According to r²SCAN, gurimite (barium orthovanadate) has a formation enthalpy of -3.2 eV atom⁻¹. At the r2SCAN+U level, triclinic Cr5(PO4)4 in P-1, triclinic shows a formation enthalpy of -2.4 eV atom⁻¹. According to GGA-PBEsol, tetragonal Cu2HgSnTe4 in I-42m, tetragonal has a formation enthalpy of -0.1 eV atom⁻¹. According to GGA-PBEsol, Al3Se4 in P-43m has a formation enthalpy of -0.6 eV atom⁻¹. At the HSE06+D3 level, tetragonal NaLi3(NH2)4 in I-4, tetragonal shows a formation enthalpy of -0.6 eV atom⁻¹. At the r2SCAN+rVV10 level, monoclinic YTeSe in C2/m, monoclinic shows a formation enthalpy of -1.6 eV atom⁻¹. According to r2SCAN+rVV10, hexagonal RePd3 in P-6m2, hexagonal has a formation enthalpy of 0.0 eV atom⁻¹. According to r2SCAN+rVV10, orthorhombic Gd2ReC2 in Pnma, orthorhombic has a formation enthalpy of -0.5 eV atom⁻¹. According to r²SCAN, rhombohedral Y2W2O7 in R3m, rhombohedral has a formation enthalpy of -2.8 eV atom⁻¹. At the r²SCAN level, monoclinic Zn2VIO7 in Pc, monoclinic shows a formation enthalpy of -1.6 eV atom⁻¹. According to r²SCAN, orthorhombic Ba2CoO4 in Pnma, orthorhombic has a formation enthalpy of -2.3 eV atom⁻¹. According to r²SCAN, HfTi2C in Cmmm has a formation enthalpy of -0.5 eV atom⁻¹. At the r²SCAN level, cubic Li3Au13 in Im-3m, cubic shows a formation enthalpy of -0.3 eV atom⁻¹. At the GGA-PBEsol level, InGa2AlO6 in Pna21 shows a formation enthalpy of -2.1 eV atom⁻¹. According to r²SCAN, tetragonal Ag2CdGeO4 in I-4, tetragonal has a formation enthalpy of -1.0 eV atom⁻¹. At the HSE level, rhombohedral InCrF6 in R-3, rhombohedral shows a formation enthalpy of -2.9 eV atom⁻¹.